1. intermetallic ScIr$_{2}$Ga in No. 225, biaxial ε$_{∥}$ = +2%, (110) plane: hybrid DFT (HSE06) computed energy gap 0.0 eV